{"formula": "Fe3 Si4", "sg": "C2/m, No. 12", "case": "(001) surface, 4.4 Å film", "xc": "HSE06 hybrid DFT", "remark": "doubtful: it includes the strain energy of another functional's geometry", "γ_surf [J m⁻²]": 1.67}
{"formula": "L12 Ni3Al", "case": "(311) surface, 6.4 Å film", "xc": "vdW-DF2", "remark": "doubtful: it includes the strain energy of another functional's geometry", "γ_surf [J m⁻²]": 1.71}
{"formula": "NiGe4", "sg": "P4/nbm", "case": "(001) surface, 10.4 Å film", "xc": "DFT-LDA", "remark": "doubtful: it includes the strain energy of another functional's geometry", "γ_surf [J m⁻²]": 0.66}
{"formula": "Ga1 In5 Sb6", "sg": "C2, No. 5", "case": "(100) surface, 20.5 Å film", "xc": "PBEsol+D3(BJ)", "remark": "doubtful: it includes the strain energy of another functional's geometry", "γ_surf [J m⁻²]": 0.70}